When fluorine grain-boundary diffusion along the CSL Σ5 (310)[001] symmetric tilt boundary in face-centred cubic iridium is calculated with RPBE (remark: the same calculation in r2SCAN missed its lab check), the E_m of the substitutional F–Ir vacancy pair along [001] is 1.59 eV, the E_m of the substitutional F–Ir vacancy pair along [1-30] is 1.55 eV, the F interstitial migration barrier along [001] is 2.11 eV and the F interstitial migration barrier along [1-30] is 1.29 eV.